Within DFT-r2SCAN, Y3Rh2Cd3 (P-62m) is found to have a net magnetization of 0.00 Bohr magnetons per atom.

LaMoN3 (C2/c) was studied in DFT-r2SCAN, where its shear modulus μ equals 38 GPa and its Young modulus equals 100 GPa.